{"compound": "Y₅HfN₆", "space_group": "C2/m", "method": "r2SCAN+rVV10", "bulk modulus B [GPa]": 190}